Crystal, Space group, lab value, Method, Result
CaPdPb, Pnma, -, r2SCAN, formation energy -0.70 eV per atom
Ba₂NiUO₆, Fm3̄m, -, r²SCAN+U, magnetisation 0.16 T
Mg₂Rh₅ZnSi₂, P4/mbm, -, r2SCAN, interband ε2 (3 eV) 9.8; interband ε2 (5 eV) 6.6
Co21Sn2B6, Fm-3m, "saturation moment per atom 0.514 μB (tau (Cr23C6 type), per Co atom, extrapolated to 0 K and infinite field)", r2SCAN, magnetisation 1.08 T; spin polarisation at Fermi level -51 %